Computed values

## Al₂CS [Pm, No. 6]
r2SCAN results
compression modulus: 120 GPa

## YIrO₅ [C2/c, No. 15], (1 0 0) face
r2SCAN results
r2SCAN molecular adsorption energy of H₂: -0.15 eV